amorphous In-Ga-Zn oxide (In:Ga:Zn = 3:2:1), O atom (bonded to 1 In and 2 Ga at 1.85 to 2.09 Å), defect-free, quenched sample 1 by r2SCAN (remark: such values missed their lab check; a learned potential made the glass) => ¹⁷O quadrupolar coupling constant C_Q 4.04 MHz, electric-field-gradient (EFG) asymmetry η 0.42
gaseous CoCp(CO)2 by ωB97M-V//PBE0-D3(BJ) => spin multiplicity 2S+1 of the electronic ground state 1
clean Mo(110) surface, inhibitor layer of C6H6 (bound by C6H6 → C6H5* + ½ H2), 1.54 nm² surface unit cell, packing density 0.7 molecules/nm² by r2SCAN+rVV10 => ⟨d(C–Mo)⟩ for bonds to the surface 2.37 Å, mean charge of a molecule's largest adsorbed fragment from Bader analysis -1.17 e, Δμz of the cell relative to the uninhibited surface, with z along the outward normal and positive meaning positive end outward 0.35 e Å
the gas-phase dissociative electron attachment e⁻ + In(MeCp) → In + MeCp⁻ by ωB97M-V//ωB97X-D3(BJ) (remark: not checked against measurements) => thermochemical onset at 0 K 1.44 eV
wurtzite gallium nitride, Ni_i center, net charge: +2, number of unpaired electrons: 2 by PBEsol => on-site IFC of Ni (softest axis) 8.3 eV/Å², intermediate principal value of the onsite force-constant tensor Φii of the nickel atom 15.2 eV/Å², on-site force constant of Ni along the stiffest direction 15.2 eV/Å²
attack of HF2⁻, accompanied by NH4⁺, that cleaves the Ge–Si bond of GeH2(SiH3)-SiH3 (a molecular model of SiGe) in water, extra explicit H2O: 3, etchant: 1 mol/L, preassociated, pathway: direct, no adduct by ωB97M-V/C-PCM//B3LYP-D4 (remark: this method missed its lab check; ωB97M-V's barriers for Ge and SiGe are far above those from measured etch rates) => Gibbs free energy barrier at 25 °C (largest rise from the reactants or any preceding minimum) 171.2 kJ mol⁻¹, base-10 logarithm of the per-bond Eyring rate in s⁻¹ at 25 °C and a pre-associated etchant concentration of 1 mol L⁻¹ -17.2
α-quartz silica, B_Si–C_Si center, charge 0, spin 1/2, about C1 symmetry, nucleus: O with 2 Si at 1.60 to 1.62 Å, 2.55 Å from the atom with the most spin by PBEsol on HSE06 geometries => isotropic part of the ¹⁷O hyperfine tensor -16.9 MHz, ¹⁷O axial hyperfine parameter b with A∥ = a + 2b -8.27 MHz, CQ(¹⁷O) -4.75 MHz, net spin within the atom's Voronoi cell 0.049 electrons
boron phosphide in F-43m, pure-edge Lomer dislocation with b = a/2⟨110⟩, Burgers vector 1/2⟨110⟩, line along ⟨110⟩, glide plane (001), core structure: 5/7 ring, dipole array with cores 15 Å apart by r2SCAN (remark: not checked against measurements; the crystal between the cell's cores is strongly sheared) => average dislocation energy per unit length for the boron and phosphorus cores, core and elastic terms included 1.975 eV/Å, pre-logarithmic factor of the dislocation elastic energy 1.054 eV/Å, average excess volume per unit length of the B-core and P-core dislocations 3.1 Å³/Å
SiF4 on TiN(111) covered by a full layer of O at the positions the next N atoms would take, non-dissociative adsorption, θ = 1.08 nm⁻² by r2SCAN+rVV10 (remark: an idealized termination) => deformation energy of the substrate 0.00 eV, E(adsorbate in adsorbed geometry) − E(relaxed free adsorbate) 0.01 eV, interaction energy of the deformed adsorbate and surface -0.34 eV, nonlocal vdW term of the adsorption energy -0.22 eV, change in zero-point energy upon adsorption 0.01 eV, maximum harmonic frequency of the adsorbate 1018 cm-1
monoclinic gallium(III) oxide, Cr_Ga center, charge 0, spin 3/2, on the Ga site with 6 O at a mean 2.00 Å, about Cs symmetry, nucleus: Ga with 6 O at 1.94 to 2.09 Å, 3.04 Å from the atom with the most spin, mean of 2 alike by DD-PBE0 on HSE06 geometries => CQ(⁶⁹Ga) 11.2 MHz, net spin within the atom's Voronoi cell 0.004 electrons
monoclinic HfO2 in P21/c, F on O's site next to interstitial H, charge -2, at a 4-fold site of O, C1 symmetry, local vibrational mode: the highest of 3 by r2SCAN => H→D isotope shift of the defect's harmonic vibrational frequency -497.4 cm-1, harmonic isotopic frequency ratio ω_H/ωD (D substituted for the H atom of the defect) 1.406
clean m-ZrO2(-111), etch step CHF3(g) → CHF2 (on 1 O and 1 Zr) + F (on 2 Zr) (CHF3 breaking its C-F bond), A = 1.33 nm² per surface cell by RPBE//r2SCAN+rVV10 (remark: not checked against measurements) => reactant adsorption energy before reaction (negative means binding) 0.11 eV, reaction energy from the separated reactants to the product -1.24 eV
the reaction MoO2Cl2* → MoOCl2* + O* on Si-terminated tetragonal MoSi2(112) by RPBE//rev-vdW-DF2 (remark: this method puts whole depositions too far uphill) => reaction energy E_rxn, non-interacting separate adsorbates -0.33 eV
*CFCOH → *CFCO + *H over Ru(0001) by optB88-vdW//rev-vdW-DF2 (remark: not checked against measurements) => reaction energy E_rxn, non-interacting separate adsorbates -0.16 eV
MoIr3 in P63/mmc, (10-10) top surface, current in that plane and perpendicular to [0001], single crystal with fully diffuse surfaces by r2SCAN + a Boltzmann size-effect model (remark: not checked against measurements; its bulk resistivity comes from a calculation that missed its lab check) => ρ(295 K) of a square wire, w = h = 5 nm 31.3 μΩ·cm, ρ(295 K) of a square wire, w = h = 10 nm 23.1 μΩ·cm, ρ(295 K) of a square wire, w = h = 20 nm 18.9 μΩ·cm
decomposition of chemisorbed or physisorbed CH3CHCH to surface-bound CH3CCH and H on Co/Si-terminated CoSi2(110) by rev-vdW-DF2 (remark: this method missed its lab check) => forward barrier Ea,fwd, referenced to the adsorbed reactant 0.77 eV
the reaction EtCpH* → (EtCp)* + H* on Al/Ir-terminated IrAl(110), EtCpH: 1-ethylcyclopentadiene by harmonic transition-state theory on RPBE//rev-vdW-DF2 => 200 °C forward rate constant, log10(k/s⁻¹) 2.9, 300 °C forward rate constant, log10(k/s⁻¹) 4.7, 400 °C forward rate constant, log10(k/s⁻¹) 6.0, log10 of the reverse rate constant in s⁻¹ at 300 °C, per site at unit coverages 2.8, common logarithm of the reaction probability per molecule striking the surface from the gas at 300 °C -9.7
octafluorocyclobutane adsorbed on bare Si(100), with buckled dimers (p(2×2)), coverage 0.85 per nm², reacted: split into C4F6 (unbound) and 2 × F (on Si), 2 C-F bonds opened by RPBE-D3//r2SCAN+rVV10 (remark: the same calculation in r2SCAN+rVV10 missed its lab check; other products may be lower) => energy of reactive adsorption from the gas phase, negative for exothermic adsorption -3.95 eV
AlN (wurtzite), Mg content 12.5% and Hf content 12.5% of cation sites, fully relaxed, one Al36Mg6Hf6N48 SQS, uniform switching through the layered hexagonal (P6_3/mmc) structure by PBEsol (remark: the same calculation in r2SCAN+rVV10 missed its lab check; real films switch at far lower fields) => Ec,int from the path's maximum slope, forward direction 13.6 MV/cm, intrinsic coercive field from the maximum slope of the switching path, backward 13.8 MV/cm
germanium-I, As_Ge–H_i center, at the measured lattice, charge 0, atom: As with 4 Ge at 2.47 to 3.05 Å, part of the defect by r2SCAN => net Bader charge on As in the ground state -0.37 e
amorphous SiO2 on amorphous InGaZnO4 (model 2), Ga atom (bonded to 4 O at 1.80 to 1.89 Å; 6.4 Å into the amorphous InGaZnO4 from the interface) in a stack by PBEsol ΔSCF on HSE06 geometries (remark: atoms' shifts narrowly missed their lab check; one small model of the interface) => Ga 2p chemical shift from the average binding energy in the bulk-like region of the amorphous InGaZnO4 -0.01 eV, initial-state Ga 2p CLS (vs. a-InGaZnO4 interior average) 0.04 eV, final-state (relaxation) component of the Ga 2p chemical shift referenced to the mean peak position inside the amorphous InGaZnO4 -0.05 eV
near-interface H interstitial at coherently strained Al0.25Ga0.75N on GaN(0001), 2.5 Å into the Al0.25Ga0.75N from interface 1, the Ga face, (0001), of GaN against Al0.25Ga0.75N, bonded to 1 Ga + 1 N at charge +1, bonded to 1 Al + 2 Ga at charge -1, Fermi level at the VBM of GaN, against H2 molecules by r2SCAN (remark: one site in one model; not checked against measurements) => E^f (q = 0) 2.92 eV, E^f (q = -1) 4.36 eV
Ru(CH3CH(CH2)CH3)Cl(CO)3* + H* → RuCl(CO)3* + CH3CH(CH3)CH3* on the Al-terminated RuAl(100) surface by rev-vdW-DF2 (remark: this method missed its lab check) => activation energy relative to the separately adsorbed reactants 1.56 eV
tungsten in Im-3m, Sn_W center by LAK + defect scattering theory (remark: spin-orbit coupling would change it) => dρ_0/dc (c → 0) 12.3 μΩ cm per at.%
polar Pca2₁ phase of HfO2 with 6.25 cat.% Gd and 6.25 cat.% Nb, fully relaxed, one Hf28Gd2Nb2O64 special quasirandom structure (SQS), single-domain, x_1 along the long axis and x_3 along P, with P referenced to fluorite by LDA (remark: not checked against measurements) => elastic modulus C44 92 GPa, elastic modulus C55 96 GPa, elastic modulus C66 137 GPa
the gas-phase dissociative ionization e⁻ + Si(CH2tBu)(OMe)3 → Si(CH2tBu)(OMe)2 + OCH3⁺ (rearranged) + 2 e⁻ by r2SCAN-D4//ωB97X-D3(BJ) (remark: not checked against measurements) => thermochemical onset at 0 K 12.34 eV
bare α-Al2O3(0001), C atom (bonded to H and 2 C, and to Al of the surface; one of 2 alike) of intact adsorbed MgCp2, coverage 0.73 per nm² by PBEsol ΔSCF on r2SCAN+rVV10 geometries (remark: not checked against measurements; partly dissociated, with a bond stretched by over 18%) => C 1s core-level shift (CLS) referenced to the C atom with H, 2 C and Mg neighbors in an isolated MgCp2 molecule -0.93 eV
(110) bcc Ta/(0001) hcp Ru heterojunction, energetically preferred of 3 small samples, layers given bottom to top with 9 and 11 surface cells, strained no more than 0.1%, upper close-packed rows at 5° to the lower, approx. 50% of atoms randomly exchanged between the two atomic layers at the interface by r2SCAN (remark: the mixing is imposed, and needn't be stable) => minimum interatomic distance d_min between the lower Ta slab and the upper Ru slab 2.50 Å
amorphous multicomponent oxide with In, Ga and Zn cations in a mole ratio of 1:1:2, O atom (bonded to 2 In and 2 Zn; 2.57 Å from the defect) at an O vacancy (charge 0; the missing O was bonded to 1 In and 3 Zn; nearest metals In at 1.6 Å, Zn at 1.8 Å, Zn at 2.3 Å, Zn at 2.4 Å and Ga at 3.6 Å) by HSE06 on r2SCAN geometries (remark: such values missed their lab check; a learned potential made the glass) => ¹⁷O quadrupolar coupling constant C_Q 3.01 MHz
bare Ir(111), Sn atom (in Cl3Sn; bonded to 3 Cl, and to Ir of the surface) of reacted SnCl4 (split into Cl3Sn (on Ir) and Cl (on Ir)), coverage 0.98 per nm² by r2SCAN on r2SCAN+rVV10 geometries (remark: other products may be lower) => Sn Bader charge (ground state) 1.07 e, Bader atomic charge q(Sn) in the core-hole final state, hole charge counted 1.11 e, extra electrons in the adsorbate's Bader volumes with the core hole relative to the ground state (overestimate of charge transfer) 0.90
Si–Si bond scission in SiH(GeH3)(SiH3)-SiH3 (SiGe cluster model) by aqueous F⁻, 3 extra explicit H2O, [etchant] = 1 M, associative pathway by PBE0-D3(BJ)/SMD//B3LYP-D4 (remark: this method missed its lab check) => Gibbs free energy barrier at 25 °C (largest rise from the reactants or any preceding minimum) 121.4 kJ mol⁻¹, lg(k/s⁻¹) per bond from Eyring theory at 25 °C and c(etchant) = 1 mol/L -8.5
SiH3(NEt2) adsorbed on hydroxylated anatase TiO2(001), with 4.7 terminal OH per nm², coverage 0.78 per nm², reacted: SiC4H14N (with H from the surface, unbound) by r2SCAN+rVV10 (remark: not checked against measurements; the real surface's reconstruction is left out; other products may be lower) => energy of reactive adsorption from the gas phase, negative for exothermic adsorption -1.04 eV